compound  space group  system  method  remark  substitution energy [eV]
PbSiC2  P-4m2  indium incorporated on the silicon sublattice (In_Si), on 1 of 8 sublattice sites  PBE+D3(BJ)  doubtful: it includes the strain energy of another functional's geometry  2.35
TlVO3  Pbcm  phosphorus incorporated on the oxygen sublattice (P_O) (site 3 of 3), on 1 of 24 sublattice sites  DFT-PBEsol  -  4.65
ScTaFe2  Fm-3m  nickel incorporated on the iron sublattice (Ni_Fe), on 1 of 16 sublattice sites  DFT-PBEsol  -  0.22
Cs2LiCl3  P2_1/m  tellurium incorporated on the chlorine sublattice (Te_Cl) (7-fold site), on 1 of 12 sublattice sites  MACE-MPA-0 (machine-learned potential)  -  3.27
H-phase Ti2AlN  -  indium incorporated on the aluminum sublattice (In_Al), on 1 of 8 sublattice sites  MACE-MPA-0 (machine-learned potential)  -  0.47
ordered HfS0.5Se1.5  P-3m1  phosphorus incorporated on the sulfur sublattice (P_S), on 1 of 6 sublattice sites  PBE+D3(BJ)  -  2.40
WMoSe4  P-6m2  Ta substituting for W, 1 in 4  SevenNet-0 (machine-learned potential)  doubtful: it includes the strain energy of another functional's geometry  -0.55
ordered Hf0.25Zr0.5Ti0.25Si  Pm  molybdenum incorporated on the titanium sublattice (Mo_Ti), on 1 of 4 sublattice sites  DFT-PBEsol  -  1.22
CoNiSi4  P4/mmm  Pt substituting for Ni, 1 in 4  SevenNet-0 (machine-learned potential)  -  -0.09
Janus SnSSe  P3m1  phosphorus incorporated on the sulfur sublattice (P_S), on 1 of 9 sublattice sites  PBEsol+D3(BJ)  doubtful: it includes the strain energy of another functional's geometry  1.69
HfTaSe2Te2  Pm  bromine incorporated on the selenium sublattice (Br_Se) (next to 2 Hf and 1 Ta), on 1 of 8 sublattice sites  MACE-MPA-0 (machine-learned potential)  doubtful: it includes the strain energy of another functional's geometry  0.08
Ti2HfCN2  P-3m1  vanadium incorporated on the titanium sublattice, on 1 of 8 sublattice sites  DFT-PBE  doubtful: it includes the strain energy of another functional's geometry  1.26